Task: estimate the LDA result for orthorhombic TiTaGe2Si2 (110) (No. 22) (8.5 Å thick layer).
Answer: workfunction 4.41 eV

Q: What does r2SCAN give for zincblende HfC (110) (8.8 Å thick layer) (remark: doubtful: it includes the strain energy of another functional's geometry)?
A: The surface energy per unit area is 2.17 J m-2.
Experimentally, HfC (phase not stated) has a mean surface energy of 2.13 J/m² (1723 K, multiphase equilibrium).